At the TASK level, an O vacancy with added 2 F near the interface of SiO2 on the polar faces of 4H-SiC (0.7 Å into the amorphous SiO2 from interface 2, the C face (000-1) of 4H-SiC against SiO2) (remark: one site in one model; its depth differs with its charge; the same calculation in HSE06 missed its lab check) shows a (0/-2) charge transition level above the VBM of 4H-SiC of 2.14 eV.